a mean-field microkinetic model on RPBE//rev-vdW-DF2 (worse than guessing on published processes) predicts that thermal atomic layer deposition of iridium on the Ir(111) surface from IrCp(C2H4)2 followed by HI and then H₂ (doses: 10 Pa for 2 s then 100 Pa for 10 s then 100 Pa for 10 s, with 5 s purges) (remark: this model missed its lab check; the model has no sink for the precursor's carbon, so any that stays limits growth; no growth of Ir; that may be false, as this functional puts deposition too far uphill) has a net GPC (Ir, 100 °C) of 0.00 atoms/nm², a net GPC (Ir, 200 °C) of 0.00 atoms/nm², a net GPC (Ir, 300 °C) of 0.00 atoms/nm² and a net GPC (Ir, 400 °C) of 0.00 atoms/nm².
a mean-field microkinetic model on rev-vdW-DF2 (worse than guessing on published processes) gives IrSi deposition on the Si-terminated (011) face of IrSi (indexed with b < a < c) by thermal ALD with successive exposures to Ir(CH₂CHCH₂)(CO)₃ and SiH₃N(CH₃)₂ (doses: 10 Pa for 2 s then 100 Pa for 10 s, with 5 s purges) (remark: this model missed its lab check; growth from the precursor alone may be false; the model has no sink for the precursor's carbon, so any that stays limits growth; no growth of IrSi, with solid C favoured; that may be false, as this functional puts deposition too far uphill) a net GPC (Ir, 200 °C) of 0.040 atoms/nm² and a net GPC (Si, 200 °C) of 0.067 atoms/nm².